Relaxed structures from a DFT study of interstitial Ni at the P core of the 30° Shockley partial in InP (F-43m)

They can include metastable forms and reference structures, such as a clean host or a free molecule. Learned potentials proposed many of the starting structures, and made any amorphous part.

The defect in the dipole's cell (In288NiP288, charge +1, net moment 1 μB), relaxed in r2SCAN:
577
Lattice="22.3452 -20.4671 0.9988 21.172 20.4671 -0.9253 0 0 16.707" pbc="T T T"
P 13.013 9.792 -0.403
In 27.552 7.22 -0.251
P 27.521 9.774 -0.252
In 15.443 10.628 -0.273
In 29.917 10.644 -0.337
P 17.898 6.384 -0.224
P 25.148 6.372 -0.189
In 20.316 7.223 -0.188
P 20.289 9.779 -0.204
In 22.702 10.623 -0.198
P 15.475 13.191 -0.249
P 22.706 13.18 -0.159
In 17.9 14.037 -0.17
In 25.114 14.023 -0.194
In 25.218 3.819 -0.129
P 17.975 16.596 -0.079
P 25.152 16.58 -0.109
In 20.401 17.463 -0.054
In 15.815 0.426 0.039
In 22.945 0.414 0.031
P 13.454 -0.464 0.119
P 18.297 -3.832 0.209
In 20.703 -2.985 0.175
In 28.004 -2.985 0.243
In 13.51 -3.02 0.302
P 30.534 -7.226 0.396
P 32.977 -3.744 0.378
In 11.172 -6.508 0.493
In 32.954 -6.331 0.489
P 11.166 -3.985 0.511
P 8.745 -7.284 0.626
In 6.384 -3.042 0.723
Ni 8.703 -0.514 0.723
In 35.421 -2.965 0.841
P 6.543 -0.468 0.859
In 4.158 0.469 1.02
P 42.971 -0.445 1.102
In 40.582 0.427 1.164
P 4.428 3.007 1.248
P 35.662 -0.419 1.267
In 6.866 3.845 1.297
P 6.93 6.402 1.419
In 35.969 3.909 1.512
P 35.983 6.449 1.557
In 9.37 7.21 1.615
P 11.888 2.934 1.721
P 33.553 3.151 1.72
In 31.148 7.289 1.705
P 31.137 9.83 1.735
In 11.803 10.669 1.667
In 14.305 3.828 1.845
P 14.25 6.386 1.766
P 28.766 6.39 1.834
P 16.66 9.786 1.826
In 26.311 10.612 1.845
In 28.814 3.836 1.891
P 21.526 6.372 1.908
In 16.675 7.227 1.854
In 23.936 7.217 1.899
P 23.904 9.771 1.888
In 19.081 10.629 1.884
P 19.1 13.189 1.921
P 26.302 13.164 1.885
In 21.515 14.04 1.938
P 19.186 2.973 1.957
P 26.427 2.968 1.965
In 21.596 3.819 1.974
P 21.578 16.599 2.03
In 23.994 17.458 2.002
P 31.313 -0.451 2.058
P 24.183 -0.442 2.116
In 19.345 0.424 2.131
In 26.577 0.417 2.082
P 16.945 -0.429 2.179
In 12.269 0.434 2.174
In 33.553 0.674 2.162
P 19.545 -17.482 2.295
In 21.954 -16.617 2.25
P 22.016 -14.06 2.337
In 24.43 -13.204 2.343
In 22 -6.39 2.343
P 21.934 -3.836 2.267
In 17.096 -2.981 2.299
In 24.346 -2.993 2.276
In 17.217 -13.184 2.397
P 17.21 -10.634 2.428
P 24.453 -10.646 2.375
In 19.619 -9.789 2.378
In 26.872 -9.799 2.42
P 19.59 -7.235 2.36
P 26.864 -7.239 2.39
In 14.753 -6.4 2.449
P 14.7 -3.844 2.402
P 29.245 -3.833 2.366
In 31.67 -2.979 2.419
P 10.016 -0.653 2.39
In 29.287 -6.396 2.465
P 31.734 -10.681 2.564
In 12.379 -9.814 2.561
P 12.358 -7.267 2.602
P 34.17 -7.221 2.604
In 9.958 -3.172 2.61
In 7.531 -6.468 2.729
In 36.607 -6.412 2.828
P 7.543 -3.925 2.795
P 36.668 -3.848 2.914
In 39.117 -3.018 3.014
P 3.005 -0.444 3.095
In 0.609 0.433 3.15
In 7.889 0.51 3.125
P 39.378 -0.465 3.233
In 37.011 0.407 3.324
P 8.12 3.025 3.412
P 37.124 2.973 3.565
P 10.592 6.326 3.731
In 34.783 7.274 3.662
In 10.604 3.744 3.757
In 32.349 4.001 3.811
P 32.352 6.519 3.799
In 13.01 7.218 3.838
P 13.013 9.791 3.776
In 29.929 10.642 3.84
In 27.554 7.233 3.926
P 27.527 9.785 3.926
In 15.439 10.635 3.905
P 15.463 13.2 3.93
P 15.534 2.966 3.97
P 30.02 2.983 3.976
In 17.958 3.817 4.03
In 25.215 3.822 4.046
P 17.893 6.374 3.955
P 25.153 6.376 3.985
In 20.311 7.219 3.992
P 20.29 9.777 3.974
In 22.703 10.626 3.98
P 22.715 13.185 4.019
In 17.89 14.037 4.011
In 25.124 14.037 3.986
In 30.099 0.42 4.139
P 22.817 2.968 4.069
P 17.953 16.597 4.11
P 25.179 16.599 4.074
In 20.375 17.462 4.125
P 27.735 -0.456 4.209
P 20.586 -0.438 4.207
In 22.977 0.418 4.193
P 23.143 -17.476 4.337
In 25.561 -16.607 4.346
In 20.721 -2.989 4.348
In 15.708 0.422 4.257
In 18.35 -16.618 4.394
P 25.636 -14.051 4.434
In 20.809 -13.203 4.43
P 23.214 -7.24 4.438
P 18.32 -3.841 4.379
P 25.571 -3.844 4.384
In 27.989 -3 4.43
P 13.291 -0.438 4.386
P 18.4 -14.06 4.473
In 28.06 -13.202 4.5
P 20.821 -10.646 4.464
P 28.094 -10.641 4.519
In 16.007 -9.797 4.526
In 23.234 -9.797 4.459
P 15.98 -7.247 4.517
In 18.382 -6.394 4.45
In 25.632 -6.4 4.467
In 13.495 -2.99 4.487
P 13.607 -10.654 4.618
In 30.523 -9.8 4.633
P 30.535 -7.225 4.574
P 32.991 -3.752 4.561
In 11.143 -6.424 4.702
In 32.957 -6.34 4.668
P 8.743 -7.277 4.806
P 11.11 -3.86 4.758
In 6.423 -3.034 4.916
In 35.45 -3 5.005
P 6.621 -0.461 5.088
In 4.222 0.446 5.18
P 42.894 -0.444 5.281
In 33.553 0.665 5.307
P 35.795 -0.467 5.412
In 40.506 0.43 5.362
P 4.438 2.997 5.426
In 6.869 3.86 5.499
P 6.929 6.412 5.598
In 35.976 3.905 5.667
P 35.984 6.444 5.737
In 9.37 7.214 5.79
In 11.802 10.669 5.845
P 11.846 2.882 5.924
P 33.568 3.127 5.854
P 14.235 6.357 5.948
In 31.141 7.293 5.911
P 31.137 9.83 5.92
In 14.281 3.79 6.032
P 28.759 6.393 6.01
In 16.662 7.213 6.03
P 16.653 9.775 6
In 26.315 10.615 6.023
P 19.198 2.974 6.131
P 26.416 2.967 6.14
In 28.801 3.841 6.051
P 21.532 6.375 6.084
In 23.942 7.218 6.074
P 23.907 9.773 6.065
In 19.075 10.621 6.059
P 19.096 13.181 6.094
P 26.305 13.169 6.065
In 21.511 14.037 6.111
P 31.434 -0.409 6.201
In 21.607 3.821 6.151
P 21.568 16.596 6.198
In 23.976 17.47 6.168
P 17.003 -0.442 6.299
P 24.154 -0.446 6.307
In 19.388 0.425 6.28
In 26.539 0.416 6.286
In 21.934 -16.613 6.43
P 19.524 -17.481 6.476
P 22.007 -14.056 6.514
In 24.421 -13.196 6.521
P 19.588 -7.237 6.543
In 21.998 -6.393 6.523
P 14.73 -3.867 6.543
P 21.93 -3.839 6.45
P 29.259 -3.82 6.543
In 17.118 -2.994 6.463
In 24.34 -2.995 6.457
In 12.12 0.391 6.545
In 17.217 -13.186 6.574
P 17.21 -10.636 6.61
P 24.45 -10.639 6.551
In 19.618 -9.791 6.557
In 26.871 -9.794 6.599
P 26.868 -7.233 6.567
In 14.774 -6.419 6.612
In 29.292 -6.385 6.644
In 31.685 -2.946 6.592
P 31.733 -10.68 6.74
In 12.391 -9.852 6.716
P 12.387 -7.314 6.727
P 34.167 -7.222 6.786
In 7.536 -6.463 6.911
In 9.938 -3.122 6.929
In 36.6 -6.403 7.015
P 7.535 -3.915 7.005
P 36.647 -3.838 7.118
In 39.089 -2.998 7.2
P 2.965 -0.433 7.221
In 0.582 0.439 7.291
In 7.676 0.445 7.256
P 39.281 -0.439 7.432
In 36.893 0.464 7.577
P 8.092 2.966 7.586
P 9.936 -0.638 7.73
P 37.097 3.011 7.756
In 34.775 7.266 7.848
In 10.568 3.743 7.94
P 10.578 6.323 7.908
In 32.355 3.9 7.975
P 32.363 6.447 7.964
In 13.002 7.213 8.013
P 13.01 9.787 7.952
In 29.917 10.635 8.019
P 15.563 2.972 8.143
P 29.996 2.997 8.14
P 17.9 6.385 8.13
In 27.551 7.219 8.11
P 27.52 9.772 8.104
In 15.438 10.629 8.079
P 15.467 13.193 8.103
In 17.976 3.833 8.201
In 25.22 3.819 8.231
P 25.148 6.372 8.166
In 20.319 7.224 8.167
P 20.289 9.78 8.151
In 22.703 10.624 8.157
P 22.704 13.181 8.195
In 17.892 14.038 8.182
In 25.11 14.029 8.161
P 25.132 16.585 8.245
In 30.164 0.457 8.254
P 22.818 2.966 8.251
P 17.958 16.597 8.273
In 20.38 17.465 8.298
P 20.559 -0.435 8.402
P 27.782 -0.441 8.358
In 15.869 0.438 8.389
In 22.956 0.414 8.388
P 23.134 -17.473 8.508
In 25.553 -16.603 8.51
In 20.715 -2.987 8.53
P 13.531 -0.488 8.481
In 18.334 -16.614 8.578
P 25.631 -14.048 8.606
In 20.804 -13.202 8.609
P 20.821 -10.645 8.642
In 23.234 -9.795 8.637
P 23.217 -7.238 8.616
In 18.377 -6.394 8.633
In 25.633 -6.392 8.641
P 18.312 -3.839 8.565
P 25.577 -3.837 8.559
In 13.561 -3.042 8.649
In 27.995 -2.986 8.602
P 18.396 -14.057 8.653
In 28.056 -13.203 8.679
P 28.092 -10.642 8.698
In 15.998 -9.801 8.708
P 15.972 -7.247 8.704
P 32.982 -3.748 8.738
P 13.593 -10.653 8.808
In 30.521 -9.8 8.809
P 30.532 -7.226 8.752
In 11.188 -6.579 8.846
In 32.953 -6.331 8.846
P 11.241 -4.063 8.858
P 8.747 -7.292 8.98
In 6.35 -3.015 9.095
In 35.423 -2.933 9.203
P 6.38 -0.451 9.233
In 4.052 0.475 9.357
P 42.919 -0.441 9.45
In 40.531 0.427 9.51
P 35.622 -0.397 9.62
P 4.408 3.008 9.603
In 6.862 3.838 9.662
P 6.923 6.396 9.776
In 35.933 3.889 9.877
P 35.98 6.434 9.921
P 9.982 -0.645 9.978
In 9.363 7.21 9.969
In 11.8 10.669 10.022
P 11.898 2.922 10.067
P 33.531 3.12 10.051
P 14.25 6.382 10.119
In 31.153 7.277 10.063
P 31.142 9.819 10.087
In 14.311 3.824 10.198
P 28.769 6.381 10.189
In 16.675 7.227 10.207
P 16.658 9.786 10.178
P 23.91 9.776 10.242
In 19.078 10.63 10.236
In 26.318 10.622 10.2
P 26.313 13.178 10.234
P 19.194 2.975 10.31
P 26.432 2.966 10.322
In 21.605 3.821 10.33
In 28.826 3.825 10.26
P 21.532 6.375 10.263
In 23.942 7.221 10.255
P 19.094 13.189 10.273
In 21.509 14.039 10.29
P 31.274 -0.457 10.356
In 26.579 0.414 10.445
P 21.561 16.598 10.38
In 23.97 17.463 10.352
P 16.972 -0.431 10.531
P 24.183 -0.443 10.478
In 12.255 0.409 10.474
In 19.367 0.426 10.491
P 19.522 -17.483 10.649
In 21.929 -16.613 10.603
P 21.934 -3.838 10.626
In 24.345 -2.993 10.633
P 22.004 -14.057 10.69
In 24.417 -13.201 10.697
P 24.445 -10.644 10.728
In 19.617 -9.793 10.735
P 19.591 -7.239 10.72
P 26.857 -7.236 10.743
In 22.001 -6.392 10.7
P 29.236 -3.84 10.72
In 17.116 -2.985 10.655
In 33.518 0.655 10.687
In 17.21 -13.191 10.756
P 17.21 -10.639 10.788
In 26.862 -9.792 10.772
In 14.767 -6.413 10.802
In 29.28 -6.397 10.82
P 14.727 -3.858 10.759
In 9.973 -3.114 10.831
In 31.654 -2.96 10.761
P 31.731 -10.682 10.917
In 12.388 -9.838 10.921
P 12.377 -7.294 10.958
P 34.168 -7.221 10.96
In 7.543 -6.445 11.075
P 7.567 -3.892 11.13
In 7.829 0.437 11.133
In 36.603 -6.403 11.182
P 36.664 -3.842 11.271
In 39.111 -3.012 11.373
P 2.932 -0.441 11.441
In 0.552 0.44 11.504
P 39.375 -0.463 11.597
In 36.989 0.375 11.696
P 8.143 2.934 11.731
P 37.106 2.955 11.925
In 34.782 7.274 12.024
In 10.605 3.736 12.094
P 10.589 6.318 12.078
P 13.012 9.789 12.129
In 32.385 3.985 12.169
P 32.355 6.51 12.156
In 13.009 7.215 12.188
In 29.934 10.64 12.188
P 15.54 2.972 12.322
P 30.045 2.965 12.331
P 17.895 6.376 12.307
P 25.158 6.374 12.341
In 20.313 7.222 12.344
In 27.561 7.23 12.28
P 20.291 9.78 12.325
P 27.53 9.783 12.278
In 15.438 10.635 12.257
In 22.705 10.629 12.332
P 15.463 13.2 12.281
In 25.127 14.042 12.335
P 22.822 2.968 12.427
In 17.963 3.819 12.381
In 25.223 3.819 12.404
P 22.717 13.189 12.368
In 17.889 14.039 12.365
P 25.182 16.605 12.411
In 30.13 0.389 12.486
P 17.954 16.598 12.465
In 20.376 17.463 12.483
P 27.744 -0.454 12.568
P 20.59 -0.436 12.574
In 15.694 0.426 12.576
In 22.985 0.418 12.559
P 23.124 -17.473 12.686
In 25.542 -16.601 12.69
P 18.321 -3.839 12.744
P 25.568 -3.844 12.741
In 20.723 -2.988 12.709
P 13.272 -0.447 12.668
In 18.324 -16.625 12.751
P 18.396 -14.066 12.831
P 25.627 -14.046 12.786
In 20.803 -13.207 12.789
In 28.047 -13.184 12.841
P 20.819 -10.649 12.822
In 23.231 -9.798 12.816
P 23.213 -7.241 12.796
In 18.383 -6.392 12.809
In 25.63 -6.398 12.823
In 13.489 -3.001 12.822
In 27.986 -2.997 12.783
P 28.091 -10.627 12.868
In 16.008 -9.795 12.886
P 15.98 -7.245 12.882
P 30.537 -7.221 12.926
P 32.994 -3.733 12.905
P 13.608 -10.653 12.988
In 30.524 -9.794 12.985
In 11.133 -6.395 13.014
In 32.957 -6.319 13.018
P 11.085 -3.821 13.011
P 8.745 -7.278 13.147
In 6.427 -3.025 13.258
P 6.64 -0.447 13.263
In 35.461 -2.978 13.371
In 4.23 0.445 13.466
In 33.6 0.649 13.499
P 42.905 -0.444 13.663
In 40.514 0.427 13.728
P 35.844 -0.476 13.827
P 4.441 2.994 13.758
In 6.867 3.878 13.779
P 6.929 6.425 13.924
In 35.964 3.901 14.026
P 35.989 6.444 14.096
In 9.374 7.214 14.138
P 33.579 3.098 14.224
In 11.802 10.674 14.196
P 11.869 2.915 14.258
P 14.243 6.372 14.299
In 31.149 7.292 14.263
P 31.137 9.833 14.274
In 14.295 3.81 14.384
In 28.823 3.83 14.396
P 21.53 6.373 14.437
P 28.767 6.387 14.364
In 16.669 7.222 14.382
In 23.94 7.216 14.426
P 16.658 9.782 14.352
P 23.906 9.771 14.417
In 19.08 10.627 14.411
In 26.313 10.612 14.374
P 19.104 13.186 14.446
P 26.302 13.164 14.413
P 19.193 2.974 14.485
P 26.43 2.967 14.498
In 21.603 3.819 14.504
In 21.519 14.042 14.463
P 21.588 16.603 14.549
In 24.003 17.468 14.52
P 16.962 -0.435 14.646
P 31.486 -0.384 14.563
In 19.359 0.423 14.632
In 26.562 0.416 14.648
P 24.17 -0.443 14.671
P 19.522 -17.482 14.827
In 21.931 -16.615 14.785
P 21.932 -3.837 14.81
In 17.095 -2.987 14.816
In 24.343 -2.993 14.814
In 12.121 0.414 14.802
P 22.008 -14.059 14.87
In 17.218 -13.184 14.93
In 24.421 -13.197 14.877
P 24.452 -10.64 14.906
In 19.619 -9.789 14.915
P 19.588 -7.235 14.902
P 26.87 -7.231 14.92
In 21.999 -6.391 14.88
P 14.699 -3.848 14.904
P 29.265 -3.818 14.891
In 31.684 -2.914 14.929
P 17.211 -10.633 14.969
In 26.872 -9.791 14.953
In 14.758 -6.403 14.965
In 29.295 -6.381 14.994
P 31.735 -10.679 15.091
In 12.379 -9.813 15.067
P 12.359 -7.266 15.071
P 34.168 -7.217 15.135
In 9.927 -3.097 15.194
In 7.535 -6.476 15.254
P 7.539 -3.936 15.328
In 7.668 0.586 15.329
In 36.604 -6.41 15.37
P 36.658 -3.849 15.473
In 39.098 -2.999 15.559
P 3.061 -0.433 15.578
P 9.922 -0.597 15.655
In 0.65 0.431 15.652
P 39.324 -0.446 15.815
In 36.943 0.463 15.927
P 8.084 3.041 15.89
P 37.114 3.011 16.109
In 34.773 7.286 16.191
In 10.582 3.744 16.279
In 32.374 3.901 16.309
P 10.582 6.326 16.258
P 32.368 6.45 16.327
In 13.005 7.218 16.365
P 15.554 2.969 16.498
P 30.014 3.001 16.503
In 30.209 0.46 16.6
P 22.815 2.966 16.604
In 17.966 3.83 16.556
P 27.819 -0.436 16.727
P 20.543 -0.433 16.751
P 23.152 -17.477 16.856
In 18.348 -16.613 16.933
In 25.571 -16.611 16.853
P 25.585 -3.835 16.914
P 18.404 -14.056 17.007
P 25.64 -14.055 16.957
In 20.811 -13.201 16.965
In 28.065 -13.208 17.024
P 20.827 -10.645 16.997
P 28.096 -10.645 17.047
In 23.239 -9.794 16.993
P 23.223 -7.237 16.97
In 18.367 -6.387 16.985
In 25.639 -6.392 16.996
In 15.993 -9.789 17.06
P 15.959 -7.234 17.056
P 13.584 -10.63 17.155
In 30.524 -9.801 17.161
